DFT results

Compound & Symmetry & Case & Functional & Remark & Result \\
\hline
Co4Ni2Cu & P3m1 & Ru substituting for Co (site 6 of 8), 4.17% Ru & DFT-PBEsol & - & a-axis length 2.467 angstrom; c-axis lattice parameter 28.11 angstrom; doped-site bond distance d_avg, averaged over the 12 nearest neighbours 2.472 angstrom; atomic volume change ΔΩ/Ω_0 0.753 % \\
Ca₅As₄P₄ & #12 & substitutional S impurity at the As site, substituted fraction x = 1/8 & DFT-r2SCAN & - & a-axis length 7.007 angstrom; b-axis length 12.29 angstrom; c-axis lattice parameter 7.564 angstrom; average distance from the impurity site to its closest neighbour 2.751 angstrom; atomic volume change ΔΩ/Ω_0 -0.294 % \\
TaNb₃Mo & #2 & substitutional vanadium impurity at the Ta site, substituted fraction x = 1/6 & DFT-r2SCAN & - & a-axis length 5.425 angstrom; b-axis length 5.433 angstrom; c-axis lattice parameter 6.458 angstrom; doped-site bond distance d_avg, averaged over the 14 nearest neighbours 2.989 angstrom; atomic volume change ΔΩ/Ω_0 -0.840 % \\
GeAsF₅ & #1 & - & r2SCAN+rVV10 & doubtful: two programs disagree under rev-vdW-DF2 & a-axis length 4.784 angstrom \\
MgLaRu₂Ge₂ & #99 & - & DFT-r2SCAN & - & a-axis length 4.303 angstrom; c-axis lattice parameter 6.465 angstrom \\
Heusler MnFe₂Si & - & substitutional Li impurity at the Si site, substituted fraction x = 1/8 & DFT-PBEsol & - & a-axis length 5.514 angstrom; doped-site bond distance d_avg, averaged over the 8 nearest neighbours 2.432 angstrom; atomic volume change ΔΩ/Ω_0 -0.344 % \\
NaPoSe₂ & #141 & - & DFT-r2SCAN & - & a-axis length 6.034 angstrom; c-axis lattice parameter 11.90 angstrom; volumetric mass density 5.974 g/cm^3; ⟨d_NN⟩ 2.902 angstrom; minimum nearest-neighbour distance 2.863 angstrom \\
HgAsP & #156 & substitutional Pb impurity at the P site, substituted fraction x = 1/9 & r2SCAN+D3(BJ) & - & a-axis length 3.489 angstrom; c-axis lattice parameter 7.044 angstrom; doped-site bond distance d_avg, averaged over the 3 nearest neighbours 2.832 angstrom; atomic volume change ΔΩ/Ω_0 -0.928 % \\
Hf₂ZrN & #52 & - & DFT-r2SCAN & - & a-axis length 5.611 angstrom; b-axis length 5.155 angstrom; c-axis lattice parameter 9.807 angstrom \\
L12 NbRu₃ & - & substitutional Pb impurity at the Nb site, substituted fraction x = 1/8 & DFT-r2SCAN & - & a-axis length 3.885 angstrom; doped-site bond distance d_avg, averaged over the 12 nearest neighbours 2.803 angstrom; atomic volume change ΔΩ/Ω_0 1.059 % \\
CoPd₂ & #71 & - & DFT-r2SCAN & - & a-axis length 2.705 angstrom; b-axis length 3.751 angstrom; c-axis lattice parameter 8.228 angstrom; volumetric mass density 10.81 g/cm^3; ⟨d_NN⟩ 2.655 angstrom; minimum nearest-neighbour distance 2.650 angstrom \\
HfTi₂SnS₈ & #10 & - & r2SCAN+D3(BJ) & - & a-axis length 6.155 angstrom; b-axis length 3.527 angstrom; c-axis lattice parameter 11.59 angstrom \\
GeSb₂Se₂Te₂ & #8 & substitutional S impurity at the Te site (next to 3 Ge and 3 Sb), substituted fraction x = 1/12 & r2SCAN+rVV10 & - & a-axis length 7.098 angstrom; b-axis length 4.098 angstrom; c-axis lattice parameter 27.30 angstrom; doped-site bond distance d_avg, averaged over the 6 nearest neighbours 3.088 angstrom; atomic volume change ΔΩ/Ω_0 -0.822 % \\
Mg₂ZnIn₈ & #123 & - & DFT-PBEsol & - & a-axis length 4.654 angstrom; c-axis lattice parameter 12.08 angstrom \\
Pb₃Sn₂S₅ & #12 & substitutional As impurity at the S site (next to 6 Pb), substituted fraction x = 1/15 & DFT-r2SCAN & - & a-axis length 7.243 angstrom; b-axis length 20.96 angstrom; c-axis lattice parameter 4.163 angstrom; doped-site bond distance d_avg, averaged over the 6 nearest neighbours 2.934 angstrom; atomic volume change ΔΩ/Ω_0 -0.246 % \\
VCr₂Mn & #139 & substitutional Ni impurity at the Mn site, substituted fraction x = 1/8 & DFT-r2SCAN & doubtful: the cells may be in different spin or electronic states, so their differences needn't come from the stated change & a-axis length 4.221 angstrom; c-axis lattice parameter 11.81 angstrom; doped-site bond distance d_avg, averaged over the 8 nearest neighbours 2.567 angstrom; atomic volume change ΔΩ/Ω_0 14.58 % \\